Simulation summary

According to HSE, ZnLuAlSe₄ (space group I4̄, #82) (at p = 4 GPa) has a calculated band gap of 2.59 eV.
At the LDA level, CaTl₂Bi₂ (space group Cmcm, #63) (remark: doubtful) shows a density of states within about 0.2 eV of the Fermi level of 0.436 states/eV per atom.
At the GGA-PBEsol level, Ta4Os2NiPdSn4 (space group I-4) shows an elastic constant C13 of 131.9 GPa, an elastic constant C33 of 270.3 GPa, an elastic constant C44 of 79.88 GPa, a Poisson's ratio (Hill average) of 0.315, a longitudinal speed of sound in a polycrystal of 4.693 km/s and a transverse speed of sound in a polycrystal of 2.441 km/s.
According to r²SCAN, Mo₂InGaO₈ (space group Imm2, #44) (+3% [001]/[010] shear strain) has a mean distance to the nearest neighbour of 1.959 Å, a shortest distance from Mo to its first shell of neighbours of 1.865 Å and a longest distance from Mo to its first shell of neighbours of 2.049 Å.
According to LDA, MgHgSe2 (space group C2/c) has a calculated band gap of 0.59 eV.
According to HSE, IrSn (space group Pm3̄m, #221) has a calculated band gap of 0.00 eV.
At the G0W0+BSE level, Cs₂SnF₆ (space group Fm3̄m, #225) shows a binding energy of the lowest direct exciton of 2.928 eV, an energy of the lowest bright exciton of 7.920 eV and a refractive index at 589 nm with excitons of 1.451.
According to r²SCAN, Ni₂PdIn₂ (space group P3m1, #156) (with the lattice vectors of Ni₂CuIn₂) has a mean distance to the nearest neighbour of 2.498 Å and a mean distance from the Pd site to its 11 nearest neighbours of 2.749 Å.
According to r²SCAN, TaV₂C (space group Cmcm, #63) has a volume of 11.8 Å³ per atom.
At the rev-vdW-DF2 level, BiTaS₄ (space group C2/m, #12) shows a density of states within about 0.2 eV of the Fermi level of 0.099 states/eV per atom.
At the HISS+SOC level, HfNi₄Hg (space group F4̄3m, #216) shows a calculated band gap of 0.00 eV.
According to PET-OMat-S (machine-learned potential), CuCrTe2 (space group R-3m) has a shear modulus (Hill average) of 15.79 GPa, a Young's modulus (Hill average) of 42.78 GPa, an elastic constant C11 of 62.44 GPa, an elastic constant C12 of 23.32 GPa, an elastic constant C13 of 38.77 GPa and an elastic constant C33 of 170.0 GPa.
At the r²SCAN level, VNi3Se4 (space group P-42m) (-1% biaxial strain in the (001) plane) shows a volume of 18.9 Å³ per atom.
According to GGA-PBEsol, Cd4MnS4Se (space group I-4) (spins ferromagnetic) has a magnetic moment of 0.50 μB per atom.
According to r²SCAN, ZrPd8 (space group I4/mmm) has a density of states within about 0.2 eV of the Fermi level of 0.865 states/eV per atom, a shear modulus (Hill average) of 58.48 GPa, a Young's modulus (Hill average) of 158.4 GPa, an elastic constant C11 of 285.5 GPa, an elastic constant C12 of 102.9 GPa and an elastic constant C13 of 159.0 GPa.
At the GGA-PBEsol level, Na₂CdBr₄ (space group Cmmm, #65) (uniaxial strain ε = -1.5% along [001]) (remark: doubtful) shows a hole mass (harmonic mean over directions) of 1.579 m_e.